With transition-state theory on rev-vdW-DF2//r²SCAN+rVV10, we obtain for the reaction O-H* + HfCp(NMe2)3 → O-Hf(C5H5)(NMe2)2* + HNMe2 (HfCp(NMe2)3 = (cyclopentadienyl)tris(dimethylamido)hafnium) on amorphous MoO3 with an OH density of 4.1 nm⁻², as a model of native Mo oxide (1.46 nm² periodic slab, gas held at 10 Pa) (remark: this method missed its lab check on sticking probabilities; an electron probably moves on adsorption; an upper limit; no saddle was found; one patch of a glass that a learned potential made) a log10 of the net rate per site in s⁻¹ at 150 °C, for this reaction in the absence of competing ones of 4.1, a log10 of the net rate per site in s⁻¹ at 250 °C, for this reaction in the absence of competing ones of 4.1, a log10 of the net rate per site in s⁻¹ at 350 °C, for this reaction in the absence of competing ones of 4.0 and a log10 of the net rate per site in s⁻¹ at 450 °C, for this reaction in the absence of competing ones of 4.0.
With PBE0-D3(BJ)//ωB97X-D3(BJ), we obtain for the gas-phase dissociative electron attachment e⁻ + GaMe2(OMe) → GaMe(OMe)⁻ + CH3 (remark: not checked against measurements) an Eth (thermochemical, 0 K) of 1.73 eV.
With ωB97M-V//ωB97X-D3(BJ), we obtain for the reaction WO2(NH2)⁺(g) → WO2(g) + NH2⁺(g) (remark: not checked against measurements; spin-contaminated) a D(0 K) of 7.03 eV.
Calculations on substitutional ruthenium on the silicon site in cobalt disilicide (Fm-3m) with r2SCAN meta-GGA (remark: not checked against measurements) yield a formation energy relative to the most stable Ru site in the extreme Co-rich limit, where a native defect has zero formation energy of 0.87 eV, a formation energy relative to the most stable Ru site in the extreme Si-rich limit, where a native defect has zero formation energy of 1.78 eV and a formation energy above that of the most favorable Ru site, for chemical potentials at the middle of their allowed range of 1.10 eV.
Calculations on interstitial F in α-quartz SiO2 (P3221) (in the growth that favours it most, with chemical potentials relative to the elements of -2.55 eV for F) with r²SCAN with HSE06 band edges (remark: a lower state may be missing; not checked against measurements) yield a formation energy in the 0 charge state with the Fermi level at the valence band maximum of 3.26 eV, a formation energy in the -1 charge state with the Fermi level at the valence band maximum of 5.42 eV and a defect formation energy E^f for a mid-gap Fermi level of 1.53 eV.
With DD-PBE0, we obtain for amorphous indium gallium zinc oxide (In:Ga:Zn = 3:2:1 in atomic ratio) with interstitial oxygen (site giving a peroxo group in the 0 state, bound through one O to two In at 2.10 and 2.12 Å and through the other to Zn at 2.18 Å and In at 2.21 Å) (remark: a learned potential made the glass; not checked against measurements, and a related check on crystals missed; a single hole may be bound too weakly; one site in one model; a lower form of another sort isn't counted) an Ec − ε(0/−1) of 0.75 eV, an Ec − ε(−1/−2) of 1.63 eV, an ε(0/−1) − Ev of 2.29 eV and an ε(−1/−2) − Ev of 1.41 eV.
Calculations on an O atom (bonded to 3 Al at 1.74 to 1.88 Å; 2.7 Å from the defect's centre; 2.9 Å into the amorphous Al2O3 from the interface at the Ga face (0001) of GaN) at an O vacancy (charge 0; 4.8 Å into the amorphous Al2O3 from the interface at the Ga face (0001) of GaN) in a stack of Al2O3 film on the GaN(0001) substrate with r²SCAN ΔSCF on HSE06 geometries (remark: atoms' shifts narrowly missed their lab check; one small model of the interface; the glass has partly ordered) yield a ΔBE(O 1s) vs. the interior mean of defect-free amorphous Al2O3 of -0.92 eV.
Calculations on the RuF5/Ru(0001) adsorption system with detailed balance with unit sticking on RPBE//rev-vdW-DF2 (remark: the same calculation in rev-vdW-DF2 missed its lab check on binding energies) yield a log10(kd/s⁻¹) for desorption at 200 °C of -11.1, a log10(kd/s⁻¹) for desorption at 300 °C of -6.0 and a log10(kd/s⁻¹) for desorption at 400 °C of -2.5.
With r²SCAN+rVV10, we obtain for octafluorocyclobutane adsorbed on bare Rh(111) (intact molecule, surface coverage 1.01 nm^-2) an E_def(surface) of 0.00 eV, an adsorbate deformation energy of 0.01 eV, an interaction energy of adsorbate and substrate frozen in their adsorbed geometries of -0.48 eV and an E_ads,nl (nonlocal dispersion part of the adsorption energy) of -0.38 eV.
With transition-state theory on r²SCAN+rVV10 with PBEsol's prefactor, we obtain for a lone Pd ad-atom on Pt(110) (remark: this method missed its lab check on barriers; the slab's magnetism may be an artefact; the prefactor is assumed, and may be tenfold off) a site-exchange rate per path with a top-layer atom, 25 °C of 0.0047 s⁻¹, a site-exchange rate per path with a top-layer atom, 100 °C of 4.3 s⁻¹, a site-exchange rate per path with a top-layer atom, 250 °C of 10000 s⁻¹ and a site-exchange rate per path with a top-layer atom, 400 °C of 750000 s⁻¹.
Calculations on an unsupported 6-cation-layer HfO2 (001) slab cleaved from the tetragonal P42/nmc phase (3.6 × 3.6 × 5.2 Å cell setting, +3% equibiaxial strain, adsorbate-free, no symmetry breaking allowed) with HSE06 on r²SCAN+rVV10 geometries (remark: not checked against measurements; keeps its phase only while its symmetry is held; the k-mesh can miss a band edge) yield an electron affinity (EA) based on the bulk conduction band edge, averaged over the top and bottom surfaces of 2.91 eV.
Calculations on a free-standing (-111) film of 5 cation layers cut from monoclinic (P21/c) Hf0.5Zr0.5O2 (Hf and Zr in alternate planes, with 6 H2O taken up on each face per 44 Å² cell) with r²SCAN+rVV10 (remark: not checked against measurements; some molecules are loosely bound and turn easily; sensitive to the arrangement of H; the k-mesh can miss a band edge) yield an IE (higher-E_vac face) of 5.59 eV, an ionization potential (IP) at the face with the lower vacuum level of 5.55 eV, an electron affinity (EA) at the higher-vacuum-level face of 1.26 eV, an electron affinity of the surface with the lower vacuum level of 1.22 eV and a calculated Eg (counting any surface states) of 4.33 eV.
With optB88-vdW//r²SCAN+rVV10, we obtain for the reaction OctSH → C8H17S* + H* (OctSH = 1-octanethiol) on clean W(110) (1.48 nm² surface unit cell) (remark: not checked against measurements) an energy of the adsorbed products relative to the separated reactants, with surface annealing of -3.76 eV.
Calculations on a Ga atom (with a share of the trapped electrons; neighbours O at 1.82, 1.89 and 1.90 Å; nearest metal Zn at 2.41 Å; 2.09 Å from the defect) at an O vacancy holding one H (charge -1; as H on metal; the missing O was bonded to 2 Ga and 2 Zn; nearest metals Zn at 1.9 Å, Ga at 2.1 Å, Ga at 2.1 Å, Zn at 2.2 Å and Zn at 3.2 Å) in Ga-Zn-O in the amorphous phase (Ga:Zn at. ratio 1:1) with LAK on r²SCAN geometries (remark: such values missed their lab check; a learned potential made the glass; metals trap two of the electrons, and in HSE06 such forms are almost never as stable as charge +1; the sign means little, as η is near 1) yield a ⁷¹Ga quadrupolar coupling constant C_Q of -16.6 MHz and an asymmetry ηQ of the quadrupole coupling tensor of 0.89.
Calculations on CH3CHCHC(CH3)O adsorbed on Al-terminated theta-CuAl2(001) with rev-vdW-DF2 (remark: this method missed its lab check on binding energies) yield a free energy of adsorption with harmonic vibrational contributions at 200 °C and 10 Pa of -0.91 eV, a free energy of adsorption with harmonic vibrational contributions at 300 °C and 10 Pa of -0.61 eV and a free energy of adsorption with harmonic vibrational contributions at 400 °C and 10 Pa of -0.31 eV.
With r²SCAN+rVV10, we obtain for a (11-20) slab in vacuum with 7 cation layers cleaved from bulk wurtzite GaN (space group P6_3mc) (clean surface) (remark: not checked against measurements; the k-mesh can miss a band edge) an electron affinity (EA) based on the bulk conduction band edge, averaged over the top and bottom surfaces of 3.83 eV.